Compound & Space group & System & Functional & Result \\
\hline
MgGeO3 & Cc & - & DD-RSH-CAM with spin-orbit coupling & theoretical bandgap difference (lowest direct − fundamental, DD-RSH-CAM) 0.00 eV \\
AuSn₅Ge & P3m1 & no spin & r²SCAN & E_f 0.00 eV per atom \\
Cu₆InO₈ & Fm3̄m & - & r²SCAN+U & energy by which the lowest altermagnetic ordering is favored over its best non-AM competitor -15.0 meV per magnetic atom \\
ScRhCu₂ & Pma2 & no spin & r²SCAN & crystallographic density Dx 8.08 g/cm³; energy of cohesion 4.78 eV per atom; electronic density of states at the Fermi level N(EF) 0.305 per eV per atom \\